Calculated properties

- unpassivated W(110) surface, reaction C5H5* → C5H4* + H* (ligand's decomposition on a metal; following CpH → C5H5* + H), 1.13 nm² cell: rev-vdW-DF2//r2SCAN+rVV10 forward activation energy 0.91 eV, reverse activation energy 0.95 eV
- β-N4Si3, Ag on the Si site, charge 0, spin 3/2, about Cs symmetry, nucleus: Si with 4 N at 1.67 to 1.75 Å, 3.61 Å from the atom with the most spin, mean of 2 alike: HSE06 Voronoi atomic spin population ρ 0.008 electrons, PAW-sphere s spin population of the atom -0.001 electrons, p-projected spin magnetization within the atom's PAW sphere -0.002 electrons, d-orbital spin population in the atom's PAW sphere 0.007 electrons
- NiSi2 (Fm-3m), random substitution of silicon by aluminum, 5.8 per 100 lattice sites, or 9% of the Si sites: PBEsol g(E_F), electronic density of states per atom at the Fermi level 0.27 states/(eV atom)
- a bilayer of HfSSe (S-Hf-Se from the bottom) on GaSe in AbbA BaC stacking, sites lettered from the bottom, anions in capitals, strained to a common lattice: r2SCAN+rVV10 (remark: not checked against measurements) van der Waals gap (distance between facing atomic planes) 3.231 angstrom, potential step (top vacuum minus bottom vacuum) -90.1 mV, interlayer shear mode (SM) frequency for rigid layers 11.4 cm-1, layer-breathing mode (LBM) frequency for rigid layers 26.1 cm-1, sheet density of electrons donated by the lower layer to the upper layer 0.69 ×10¹² cm⁻²
- the reaction BH2OC(CH3)(CHC(CH3)(O))* → acac* + BH2* on Ir(100), acac: acetylacetonate: harmonic transition-state theory on RPBE//rev-vdW-DF2 (remark: the barrier may be far too high, as the path may not begin at the reactant's lowest pose; a reactant or product has no intact minimum; further bonds break past the saddle) base-10 logarithm of the reactive sticking coefficient at 300 °C -12.0
- single Au atom adsorbed on Mo(211): r2SCAN+rVV10 (remark: this method missed its lab check on metal adatoms; the slab's magnetism may be an artefact) atomic adsorption energy with respect to the isolated atom (negative means binding) -4.504 eV
- amorphous In-Ga-Zn-O (In:Ga:Zn = 1:3:6), O atom (bonded to 1 In, 1 Ga and 1 Zn; 2.90 Å from the defect) at an O vacancy holding one H (charge +1; as H on metal; the missing O was bonded to 1 Ga and 3 Zn; nearest metals Zn at 1.7 Å, Zn at 2.1 Å, Ga at 2.7 Å, Zn at 2.7 Å and Ga at 3.5 Å): LAK on r2SCAN geometries (remark: such values missed their lab check; a learned potential made the glass) ¹⁷O NMR quadrupolar coupling parameter C_Q 4.77 MHz
- bare GaN (10-10) substrate, N atom (bonded to 2 C and Sn; one of 2 alike) of intact adsorbed Sn(NMe2)4, coverage 1.01 per nm²: r2SCAN on r2SCAN+rVV10 geometries atoms-in-molecules (AIM) charge on N in the ground state -1.30 e, Bader charge on N in the core-hole state, including the charge of the hole -1.19 e, screening electrons gained by the adsorbate with the core hole (Bader count, which overstates charge transfer) 0.24, initial-state ΔBE(N 1s) range across like atoms (max − min) 0.06 eV
- amorphous In-Ga-Zn-O (In:Ga:Zn = 5:1:3), O atom (bonded to 2 In and 2 Zn; 3.45 Å from the defect) at an O vacancy with one H 3.8 Å away (charge -1; as H on metal; the missing O was bonded to 1 Ga and 2 Zn; the metals nearest to the vacant site are In at 1.6 Å, In at 1.8 Å, Zn at 1.9 Å, Zn at 3.5 Å and In at 3.6 Å): r²SCAN (remark: such values missed their lab check; a learned potential made the glass; it may ionize in a larger cell; metals trap two of the electrons, and in HSE06 such forms are almost never as stable as charge +1) ¹⁷O NMR quadrupolar coupling parameter C_Q -2.47 MHz, electric-field-gradient (EFG) asymmetry η 0.60
- amorphous Si2N2O with 1.7 NH2, 3.4 OH and 3.4 NH per nm², band of the Si-O stretch of OH bonded to Si (the higher in wavenumber of 2 such; 3 modes per cell), 1.2 nm² cell: PBEsol (remark: such values missed their lab check in r2SCAN+rVV10; one small patch, and a learned potential made the glass) intensity-weighted mean harmonic frequency 937 cm-1
- reactant complex of the gas-phase ligand exchange Ru(C2H5)Cp(CO)2 + Al(CH3)3 → Ru(C2H5)(CH3)(CO)2 + Al(CH3)2Cp, singlet: ωB97X-D3(BJ) separation of the aluminum and carbon atoms between which the reaction forms a bond 3.20 angstrom, Mayer bond order of the Al–C bond formed in the reaction 0.04
- gaseous BEtCl, name: chloro(ethyl)boron: binary-encounter-Bethe (BEB) theory on G0W0 levels//ωB97X-D3(BJ) (remark: not checked against measurements) total electron-impact ionization cross section Q_ion(70 eV) 11.4 Å², total electron-impact ionization cross section Q_ion(100 eV) 10.9 Å², total electron-impact ionization cross section Q_ion(200 eV) 8.47 Å², total electron-impact ionization cross section Q_ion(500 eV) 4.87 Å², total electron-impact ionization cross section Q_ion(1000 eV) 2.93 Å²
- amorphous In-Ga mixed oxide with a molar In-to-Ga ratio of 1:1, In atom (bonded to 5 O; 3.44 Å from the defect) at interstitial H (charge -1; as a hydroxyl; nearest metals Ga at 2.3 Å, Ga at 2.5 Å, In at 2.5 Å, In at 3.2 Å and In at 3.2 Å): HSE06 on r2SCAN geometries (remark: such values missed their lab check, which had only other elements; a learned potential made the glass; metals trap two of the electrons, and in HSE06 such forms are almost never as stable as charge +1; includes a lasting rearrangement of the glass) nuclear quadrupole interaction constant C_Q(¹¹⁵In) 211 MHz
- monoclinic O2Zr, Se on the O site, on the O site with 3 Zr neighbours at a mean 2.09 Å, net spin 1 μB at charge +3 and 0 μB at charge +2: HISS (remark: it has rearranged away from the named sites; one charge is never the lowest (negative U); the host also self-traps holes; such values missed their lab check) vertical photoluminescence energy for hole capture at charge +2 0.75 eV, vertical excitation energy from the VBM to the defect level, initial charge state +3 2.94 eV
- diffusion of the pair of substitutional S and a vacancy on Si sites in bulk MnP-type NiSi: RPBE (remark: not checked against measurements) E_m 1.37 eV
- intermediate in the aqueous cleavage of the Si-Si bond of SiH-Si at a corner of a ten-atom cage cut from silicon and capped with H, as on a (111) face (a cluster model of silicon) by F⁻ with NH4⁺, 3 further explicit waters, etchant at 1 mol/L, its parts already together, direct path with no adduct; at this point: with the bond broken and a new group on the center: ωB97M-V/SMD//B3LYP-D4 WBI(Si–Si_leaving) 0.05, net atomic charge of the silicon centre from intrinsic atomic orbitals 0.71 e, q_IAO(leaving Si) -0.24 e, Wiberg bond index (WBI) for the new Si-F bond 0.55